DFT results

HSE06 predicts that a Se_Cl center in tetragonal dipotassium tetrachloroplatinate in #123 (substitution level 1/16) has a calculated energy separation between the highest filled and lowest empty states of 1.478 eV, a total spin moment per cell of 1 μB and a largest local magnetic moment (spin contribution) of 0.415 μB.
PBEsol predicts that trigonal ordered Ge0.625Si0.375 in #156 has a calculated energy separation between the highest filled and lowest empty states of 0.080 eV.
PBE predicts that a neutral Sb-on-As antisite in In3Sb2As in P21 (24-atom cell) has a calculated energy separation between the highest filled and lowest empty states of 0.000 eV.
PBE gives Ga substituting for Ti in TiS2 in I41/amd (1 in 8) a calculated energy separation between the highest filled and lowest empty states of 0.000 eV.